Computed values

rev-vdW-DF2//r2SCAN+rVV10 run on hydroxylated α-cristobalite SiO2(101) with 4.9 single silanols per nm², reaction O-SiMe3* + SiCl4 → O-SiCl3* + SiMe3Cl (inhibitor's displacement; following O-H* + SiMe3(NMe2) → O-SiMe3* + HNMe2; the grafted Si is bonded to one O of the surface), surface supercell of 1.63 nm² (remark: not checked against measurements) finished: activation barrier (from the adsorbed state) = 2.78 eV, transition-state energy (relative to the separated reactants) = 2.40 eV, reverse barrier (from the adsorbed products) = 2.93 eV, overall barrier (largest rise from any state to a later one, desorption included) = 2.78 eV